Simulation summary

* V11Rh (space group Immm, no. 71): r²SCAN Drude plasma energy ħΩ_p 5.46 eV, rms electron group velocity at E_F 3.68 ×10⁵ m/s, product of electrical resistivity ρ and carrier mean free path λ 6.56 ×10⁻¹⁶ Ω m², lowest plasma frequency ω_p 4.75 eV, ħω_p (max) 6.26 eV, ρ × λ (best axis) 5.25 ×10⁻¹⁶ Ω m²
* K4P2O6·4H2O (space group Cc, no. 9): r²SCAN calculated band-gap energy 5.09 eV
* NbRhPt4 (space group C2/m, no. 12): r²SCAN N(E_F) with SOC 0.82 per eV per atom, cohesion energy calculated with SO coupling 5.84 eV atom⁻¹
* SrFeGe (space group P4/nmm, no. 129): r2SCAN+rVV10 principal component of the electric field gradient at the germanium site 1.95 ×10²¹ V/m², asymmetry parameter η of the Ge EFG tensor 0.01, absolute value of eQV_zz/h at the germanium nucleus 9.22 MHz, Ge NQR frequency ν_NQR (highest line) 1.54 MHz